First-principles data

GaPdCl6 in P-1, #2
functional: r2SCAN
volume: 21.5 Å³/atom

CdSnSe2 in P3m1, #156
functional: mBEEF
remark: doubtful: it includes the strain energy of another functional's geometry
formation energy: -0.33 eV/atom